Calculated properties

Task: estimate the vdW-DF2 result for the InMe3/Re(0001) adsorption system with no coadsorbates (coverage 0.95 per nm², reacted: split into InCH3 (on Re) and 2 × CH3 (on Re), 2 In-C bonds opened).
Answer: shortest bond from adsorbate In to surface Re 2.91 Å